At the r²SCAN level, Si-substituted InSb (F-43m, 3.12% Si occupancy on the In site, 4.5×10²⁰ cm⁻³) (periodically arranged neutral impurities, cell dimensions from r2SCAN+rVV10 for the undoped crystal, no spin-orbit interaction) (remark: not checked against measurements; the doped cell's gap is inverted) shows an E$_V$(doped) − E$_V$(undoped) with the host cores aligned of -0.047 eV, a fraction of spectral weight preserved at the valence band edge of 98 %, a proportion of the VBM wavefunction residing on Si of 0.2 %, a ΔE$_C$ on doping (host-core aligned) of -0.157 eV, a spectral weight retained by the conduction band edge of 89 % and a percentage contribution of silicon to the conduction band minimum (CBM) of 3.0 %.
At the LAK on r2SCAN geometries level, GaAlAs2 (P-4m2) with Cd on 6.25% of the Ga sites (6.8×10²⁰ cm⁻³) (ordered alloy, periodic array of neutral dopants, at the undoped r2SCAN lattice, no spin-orbit coupling) (remark: not checked against measurements) shows an E$_V$(doped) − E$_V$(undoped) with the host cores aligned of 0.122 eV, a fraction of spectral weight preserved at the valence band edge of 90 %, a proportion of the VBM wavefunction residing on Cd of 4.0 %, a ΔE$_C$ on doping (host-core aligned) of 0.058 eV, a spectral weight retained by the conduction band edge of 84 % and a percentage contribution of cadmium to the conduction band minimum (CBM) of 0.3 %.